[r²SCAN] Pt2Cu2Al [R-3m, #166], Pd substituting for Pt (Pd_Pt), 1 out of 14: mean density of states in a window of roughly ±0.4 eV centred on E_F = 0.539 states/eV per atom
[r²SCAN] Nb2V3Fe [P63/mmc]: mean density of states in a window of roughly ±0.4 eV centred on E_F = 0.888 states/eV per atom
[GGA-PBEsol] L12 TaIr3 [Pm-3m, #221], Mn substituting for Ir (Mn_Ir), 1 out of 24: mean density of states in a window of roughly ±0.4 eV centred on E_F = 0.438 states/eV per atom, spin polarisation near the Fermi level = -4.59 %, largest on-site spin moment = 1.788 Bohr magnetons
[vdW-DF-C09] Sr5Ga9 [R-3m, #166], K substituting for Sr (K_Sr) (16-fold site), 1 out of 10: mean density of states in a window of roughly ±0.4 eV centred on E_F = 0.413 states/eV per atom
[TM] MnFe6Pt2Ni [P4mm, #99]: mean density of states in a window of roughly ±0.4 eV centred on E_F = 0.871 states/eV per atom, spin polarisation near the Fermi level = -24.74 %, largest on-site spin moment = 2.989 Bohr magnetons
[vdW-DF-C09] A15 Ti3Ir, Mg substituting for Ir (Mg_Ir), 25% Mg substitution: mean density of states in a window of roughly ±0.4 eV centred on E_F = 1.405 states/eV per atom
[r²SCAN] TiAl2 [I4/mmm, #139]: mean density of states in a window of roughly ±0.4 eV centred on E_F = 0.573 states/eV per atom
[TPSS] Y3RhZn2 [P4/mmm]: mean density of states in a window of roughly ±0.4 eV centred on E_F = 0.725 states/eV per atom
[revTPSS] Mo: mean density of states in a window of roughly ±0.4 eV centred on E_F = 0.627 states/eV per atom
[TASK] AgCu6 [I4/mmm, #139]: mean density of states in a window of roughly ±0.4 eV centred on E_F = 0.262 states/eV per atom
[r²SCAN] Mn2CuGe [P4/mmm], neutral Cu vacancy, 32-atom cell: mean density of states in a window of roughly ±0.4 eV centred on E_F = 0.648 states/eV per atom, spin polarisation near the Fermi level = -33.72 %, total spin magnetic moment of the cell = 52.46 Bohr magnetons, largest on-site spin moment = 3.432 Bohr magnetons
[r²SCAN] Nb2PtSi2 [P4/mbm, #127], Au substituting for Pt (Au_Pt), 1 out of 6: mean density of states in a window of roughly ±0.4 eV centred on E_F = 0.534 states/eV per atom
[BEEF-vdW] Y5PtS4 [I4/mmm, #139], neutral Y vacancy defect (Vac_Y) (next to 1 Pt and 5 S), 30-atom host supercell: mean density of states in a window of roughly ±0.4 eV centred on E_F = 0.465 states/eV per atom
[HSE] Mg4Pd5Sn6 [Cm, #8], Ag substituting for Mg (Ag_Mg) (site 3 of 4), 1 out of 12: mean density of states in a window of roughly ±0.4 eV centred on E_F = 0.333 states/eV per atom
[GGA-PBEsol] MgY2CoC [P4/mmm], Pd substituting for Co, 16.7% Pd: mean density of states in a window of roughly ±0.4 eV centred on E_F = 0.627 states/eV per atom
[HSE] RhCoCu2Al6 [P3m1, #156], Ge substituting for Al (Ge_Al) (next to 6 Al, 1 Co, 1 Cu and 3 Rh), 1 out of 18: mean density of states in a window of roughly ±0.4 eV centred on E_F = 0.219 states/eV per atom
[rSCAN] HfZrSe3 [R-3, #148]: mean density of states in a window of roughly ±0.4 eV centred on E_F = 0.454 states/eV per atom
[r²SCAN] Ta2W2MoSi10 [Fmm2, #42], vanadium substituting for Ta (site 1 of 2), 1 out of 6: mean density of states in a window of roughly ±0.4 eV centred on E_F = 0.214 states/eV per atom
[WC] TiNi4Cu [F-43m, #216], neutral antisite Cu on the Ni sublattice (Cu_Ni), 24-atom host supercell: mean density of states in a window of roughly ±0.4 eV centred on E_F = 0.718 states/eV per atom
[r²SCAN] L12 Fe3Ga, Ti substituting for Ga (Ti_Ga), 25% Ti substitution (remark: doubtful): mean density of states in a window of roughly ±0.4 eV centred on E_F = 0.631 states/eV per atom, spin polarisation near the Fermi level = -43.45 %, total spin magnetic moment of the cell = 28.85 Bohr magnetons, largest on-site spin moment = 2.643 Bohr magnetons
[r²SCAN+D3(BJ)] Zr3TiAs4 [P3m1]: mean density of states in a window of roughly ±0.4 eV centred on E_F = 0.386 states/eV per atom
[HSE] Ti2WSi2 [P4/mbm, #127]: mean density of states in a window of roughly ±0.4 eV centred on E_F = 0.323 states/eV per atom
[r²SCAN-L] YB6 [Pm-3m, #221], Mg substituting for Y (Mg_Y), 1 out of 8: mean density of states in a window of roughly ±0.4 eV centred on E_F = 0.123 states/eV per atom
[HSE] LaSc3Al8 [P3m1], Hf substituting for Sc (next to 12 Al, 1 La and 3 Sc), 1 in 9: mean density of states in a window of roughly ±0.4 eV centred on E_F = 0.438 states/eV per atom